[LC-ωPBE-D3(BJ)/SMD//B3LYP-D4] aqueous-phase acid hydrolysis by H3O⁺ of the Si–O linkage in zirconium silicate modeled as the cluster SiF3-OZr(OH)3, associative attack at 1 molar etchant, with 3 more water molecules included explicitly (remark: this method missed its lab check; includes the metal's uptake of water; the metal may hold too few waters; forms with a further bridge, which can be much lower, were left out): ΔG(separated reactants → reactant complex) at 25 °C = -47.3 kJ/mol, Gibbs free energy of the first transition state (Si-O bond formation and H transfer) relative to the separated reactants at 25 °C = -12.9 kJ/mol, Gibbs free energy of the first intermediate (adduct) relative to the separated reactants at 25 °C = -41.7 kJ/mol, Gibbs energy ΔG of transition state 2 (transfer of hydrogen) relative to the infinitely separated reactants at 25 °C = 4.4 kJ/mol, second-intermediate free energy referenced to the free reactants (adduct, 25 °C) = -25.0 kJ/mol, Gibbs free energy of TS3 (Si-O bond cleavage) relative to the separated reactants at 25 °C = -1.1 kJ/mol
[r2SCAN-D4/SMD//B3LYP-D4] Hf-N bond-breaking reaction in wet etching of an oxidized hafnium nitride surface (modeled as the cluster HfF3-NH2) by aqueous HF2⁻, 3 additional explicit H₂O, etchant at 1 mol L⁻¹, path starting with binding of the new group at the metal center (remark: this method missed its lab check; includes the metal's uptake of water; the metal may hold too few waters): ΔG(separated reactants → reactant complex) at 25 °C = -155.3 kJ/mol, Gibbs free energy of the first transition state (Hf-F bond formation and H transfer) relative to the separated reactants at 25 °C = -130.6 kJ/mol, Gibbs free energy of the first intermediate (bond intact, new non-water ligand on the metal) relative to the separated reactants at 25 °C = -190.0 kJ/mol, ΔG_TS2 relative to the free reactants (Hf-F bond forming, T = 25 °C) = -163.6 kJ/mol, G_rel of intermediate 2 after coordination of a new non-water ligand to the metal and before bond cleavage (25 °C, reference: separated reactants) = -222.8 kJ/mol, Gibbs free energy of TS3 (Hf-N bond cleavage) relative to the separated reactants at 25 °C = -178.2 kJ/mol